Simulation summary

| compound | symmetry | case | method | remark | result |
|---|---|---|---|---|---|
| m-hafnium dioxide | - | H_i-N_O pair, O site type: 4 × Hf at mean 2.20 Å, spin polarization 1 μB at q = -1 and 0 μB at q = -2, metastable minimum used for q = -1 | HISS | one charge is never the lowest (negative U); the pair isn't bound at some charges; one vibration describes it poorly; the host also self-traps holes; such values missed their lab check | emission width at 0 K (hole capture at charge -2) 0.59 eV |
| α-aluminium oxide | #167 | S_O, spin state with total moment 1 μB for defect charge +5 and 0 μB for defect charge +4 | HISS | it has rearranged away from the named sites; an unsure charge correction; such values missed their lab check | emission width at 0 K (electron capture at charge +5) 0.64 eV |
| 4H-carborundum | - | B_C, at the k site of C, total magnetic moment 1 μ_B for q = 0 and 0 μ_B for q = -1 | HISS | such values missed their lab check | emission width at 0 K (electron capture at charge 0) 0.49 eV |
| diamond cubic Si | Fd-3m | As on Si's site next to Se on Si's site, net spin 0 μB at charge +1 and 1 μB at charge 0 | DFT (r2SCAN) | depends on the cell's size; such values missed their lab check | emission width at 0 K (electron capture at charge +1) 0.06 eV; emission width at 0 K (hole capture at charge 0) 0.06 eV |
| wurtzite gallium(III) nitride | - | Rh_i, spin state with total moment 0 μB for defect charge +3 and 1 μB for defect charge +2 | DFT (r2SCAN) | such values missed their lab check | emission width at 0 K (electron capture at charge +3) 0.38 eV |
| quartz (silicon dioxide) | #154 | Pd_Si, spin state with total moment 1 μB for defect charge +1 and 2 μB for defect charge 0 | hybrid DFT (HSE06) | the spin is unsure; a lower state was found; such values missed their lab check | emission width at 0 K (electron capture at charge +1) 0.59 eV |
| baddeleyite (zirconium oxide) | - | Va_O, 3-fold Zr-coordinated O site, mean distance 2.09 Å, total magnetic moment 0 μB for q = +2 and 1 μB for q = +1 | HISS | the host also self-traps holes; such values missed their lab check | emission width at 0 K (hole capture at charge +1) 0.56 eV |
| beta-trisilicon tetranitride | #176 | As_Si, spin state with total moment 0 μB for defect charge -1 and 1 μB for defect charge -2 | DD-r2SCAN | it has rearranged away from the named sites; one charge is never the lowest (negative U); such values missed their lab check | emission width at 0 K (hole capture at charge -2) 0.60 eV |
| CuAu-I ordered InGaAs2 | - | Ga_As, spin state with total moment 0 μB for defect charge 0 and 1 μB for defect charge -1 | hybrid DFT (HSE06) | such values missed their lab check | emission width at 0 K (hole capture at charge -1) 0.11 eV |
| β-gallia | #12 | Ni_Ga, 6-fold O-coordinated Ga site, mean distance 2.00 Å, total magnetic moment 1 μB for q = 0 and 2 μB for q = -1 | HISS | a lower electronic state was found; such values missed their lab check | emission width at 0 K (electron capture at charge 0) 0.65 eV |
| zincblende SiGe | #216 | Y_Si, atomically ordered alloy, net magnetization 1 μB/cell (q = 0), 0 μB/cell (q = -1) | hybrid DFT (HSE06) | such values missed their lab check | emission width at 0 K (electron capture at charge 0) 0.08 eV; emission width at 0 K (hole capture at charge -1) 0.10 eV |